Simulation summary

crystal & space group & functional & absorption of a small sphere in water (400 to 700 nm) [μm²/μm³] & absorption of a small sphere in water (700 to 1350 nm) [μm²/μm³] \\
\hline
Sr2Mg3Ga & R-3m & r²SCAN & 32 & 4.6 \\
Ca4Rh2Ag & I4/mmm & r²SCAN & 32 & 6.7 \\
orthorhombic Mg$_{3}$NiCu$_{2}$ & #65 & r²SCAN & 15 & 4.2 \\
AgCu4Tb & F-43m, #216 & r²SCAN & 20 & 7.5 \\
Cu4DyIn & F-43m, #216 & r²SCAN & 12 & 1.5 \\
monoclinic ZnIn$_{5}$Ga$_{4}$ & #12 & r²SCAN & 3.1 & 0.83 \\
Ta5GaSn2 & I4/mcm & r²SCAN & 13 & 4.8 \\
orthorhombic Cr$_{2}$Ni$_{5}$Ru & #71 & r²SCAN & 11 & 3.1 \\
orthorhombic SrMgAg$_{2}$Ge & #44 & r²SCAN & 19 & 6.4 \\
orthorhombic LaCeVN$_{4}$ & #63 & r²SCAN & 12 & 3.3 \\
NiPtCu & I4mm & r²SCAN & 16 & 3.5 \\
Ni2Rh2Zn3 & C2/m & r²SCAN & 19 & 4.2 \\
tetragonal Zr$_{4}$CuAl$_{2}$ & #107 & r²SCAN & 16 & 4.6 \\
ZrPtZn11 & C2/m & r²SCAN & 13 & 4.5 \\
Mo$_{2}$AlC MAX phase & - & r²SCAN & 14 & 4.3 \\
Nb2Mo4Si5 & Ibam & r²SCAN & 12 & 5.3 \\
Ti2BiN & P63/mmc & r²SCAN & 17 & 4.5 \\
Pt4Cu3Al2 & P-3m1 & r²SCAN & 23 & 4.4 \\
hexagonal Tm$_{3}$Ni$_{7}$B$_{2}$ & #194 & r²SCAN & 16 & 4.2 \\
orthorhombic LaPdAl$_{2}$ & #63 & r²SCAN & 26 & 5.9 \\
Mg3Rh4Ge & I4/mmm & r²SCAN & 19 & 7.1 \\
LaYAg4 & Cmmm & r²SCAN & 23 & 6.1 \\
tetragonal NbPdGa & #107 & r²SCAN & 12 & 4.4 \\
tetragonal Sc$_{2}$MgRh$_{5}$Si$_{2}$ & #127 & r²SCAN & 18 & 4.3 \\